Calculated properties

1. chalcopyrite MgSiAs$_2$ (110): the study of adsorption in HSE06 (starting from r²SCAN+rVV10's structures) hybrid-DFT (HSE06) adsorption energy for *C 3.33 eV
2. Ba1 Ir2 Zn2 (112) (I4/mmm, #139): the study of adsorption in HSE06 (starting from r²SCAN's structures) hybrid-DFT (HSE06) adsorption energy for *C 1.70 eV, hybrid-DFT (HSE06) adsorption energy for *O 0.46 eV, E$_{ads}$(C) − E$_{ads}$(O) (HSE06) 1.233 eV